PtHf3Se8 in #164, Hf_i^{0} center, relative to the pure elements, supercell of 36 atoms / HSE06+D3(BJ) (remark: doubtful: it includes the strain energy of another functional's geometry) / formation energy: -0.68 eV
Al12NbZr3 in #99, Sn_Al center (site 2 of 8), sublattice concentration 1/24 / r²SCAN / density of states within about 0.4 eV of the Fermi level: 0.308 states/eV per atom
B19 WIr in Pmma, (001) surface, 9.6 Å film / r²SCAN / mean distance to the nearest neighbour: 2.701 Å / distance between the film's outermost nuclei: 7.792 Å / shortest distance between two atoms: 2.683 Å
Cu2BaGeS4 in #152, V_S^{0} center (site 2 of 2), relative to the pure elements, supercell of 24 atoms / BEEF-vdW (remark: doubtful: it includes the strain energy of another functional's geometry) / formation energy: 1.69 eV